{"compound": "Al4 B6 O15", "space_group": "R3", "system": "Be-on-B substitution, crystallographic site 9b, atomic coordinates (0.18, 0.04, 0.31)", "method": "HSE", "remark": "further charges may be stable", "acceptor ionization energy (-1/0) [eV]": 1.32, "transition level ε(-1/0) measured down from the CBM [eV]": 6.44}